DFT results

We ran MACE-MPA-0 (machine-learned potential) on GeSiC (I4̄m2) (+1.5% equibiaxial strain in (001)) (remark: doubtful: it relaxed to a cell whose proportions differ from the given one's by over 8%) and found that its energy relative to the unstrained cell is 3.109 meV/atom and its mean in-plane stress, positive in tension is 2.314 GPa.

We ran revTPSS on K₄Cu₂AsSb (Amm2) and found that its hole mass (harmonic mean over directions) is 1.490 m_e.

We ran DFT (PBEsol) on La₂LuSn₂ (Immm) (cell parameters taken from La₂ScSn₂) and found that its elastic Debye temperature is 235.0 K.

When Cu2ZnGeS2Se2 (C2) is calculated with DFT (r2SCAN), the formation energy is -0.50 eV/atom.

We ran SevenNet-l3i5 (machine-learned potential) on MgHg₂S₃ (Cm) (atomic ordering with Imm2 symmetry) and found that its volume is 25.8 Å³/atom.

We ran hybrid DFT (HSE06) on ordered MnAl₁.₅Ga₁.₅ (C222) and found that its density of states within about 0.2 eV of the Fermi level is 0.330 states/eV per atom, its spin polarisation near the Fermi level is -8.52 % and its largest spin moment on one atom is 3.576 μB.

When C₄H₁₂Cl₂PtS₂ (P2₁/c) is calculated with SCAN, the electron effective mass is 1.32 m_e.

We ran DFT (PBEsol) on La6YSe8 (Fm-3m) and found that its bulk modulus is 66 GPa.

We ran revTPSS on Na₂OsCl₆ (R3̄) and found that its magnetic moment is 0.22 μB/atom.

We ran SevenNet-0+D3(BJ) (machine-learned potential) on Pb2SnTiO6 (P4/mmm) and found that its lowest optical phonon at the zone centre (negative if imaginary) is -185.3 cm⁻¹.

When CrFe₂Ni₉ (P4/mmm) is calculated with HISS, the magnetic moment is 1.40 μB/atom.

We ran DFT (r2SCAN) on Sc₃BiN₂ (P6₃/mmc) and found that its density of states within about 0.4 eV of the Fermi level is 0.370 states/eV per atom.

When FePSe (P21/c) (+1.5% uniaxial strain along [001]) is calculated with hybrid DFT (HSE06), the electron effective mass is 2.50 m_e.

We ran DFT (r2SCAN) on AgMnTiS₄ (Imma) and found that its magnetic moment is 0.00 μB/atom.

When MoMnCu6 (P-6m2) (on the lattice of MoMnCo6) is calculated with DFT (r2SCAN), the mean distance to the nearest neighbour is 2.473 Å and the mean distance from the Cu site to its 12 nearest neighbours is 2.522 Å.

When V₄NiGaC₂ (P6̄m2) is calculated with SevenNet-0 (machine-learned potential), the volume is 11.6 Å³/atom.